First-principles data

formula; symmetry; case; method; remark; average nearest-neighbor distance [Å]; slab thickness between the outermost nuclei [Å]; shortest interatomic distance d_min [Å]
BaMnAs2O8; C2/m; (100) facet, 12.1 Å thick film; r2SCAN meta-GGA; not the ground state; 1.777; 11.66; 1.667
cassiterite (SnO2); -; (101) facet, 10.7 Å thick film; HSE06 hybrid DFT; -; 2.020; 9.607; 1.961
Ti3Ni; Cmcm; (001) facet, 4.1 Å thick film; r2SCAN meta-GGA; -; 2.365; 1.902; 2.304
Pt5Ge2; C2/c; (001) facet, 11.1 Å thick film; r2SCAN meta-GGA; -; 2.425; 9.961; 2.376